Calculated properties

We ran HISS on Pb2Sn2Se2TeS [Pmm2] and found that its volume is 29 Å³ per atom.

We ran PBEsol on SrGa2Bi [P4/mmm] and found that its wavenumber of the lowest-lying optical phonon at the Brillouin zone centre (negative if imaginary) is -25.73 cm-1.

When FeRhNi4 [Amm2] is calculated with LDA, the net magnetic moment μ is 1.0 μ_B/atom.

When Pt2AuCu [P4/mmm] is calculated with HSE06, the wavenumber of the lowest-lying optical phonon at the Brillouin zone centre (negative if imaginary) is 98.18 cm-1.